HSE06 hybrid DFT gives a Ta–Cl defect pair (Ta_{Zr}–Cl_{O}) in monoclinic zirconia (charge 0, spin 1, on the O site with 3 Zr at a mean 2.09 Å, about C1 symmetry, nucleus: Ta with 6 O at 2.10 to 2.22 Å and 1 Cl at 2.36 Å, part of the defect and with the most spin) (remark: transition-metal guests' couplings missed their lab check; much of the isotropic part may be the PAW potential's error; the PAW potential made test molecules' isotropic parts too large; the orbital term is left out, and may be large; the isotropic part lacks core polarization; in a test radical the isotropic part was over 25% off the all-electron value) an isotropic hyperfine coupling constant of ¹⁸¹Ta of -372 MHz.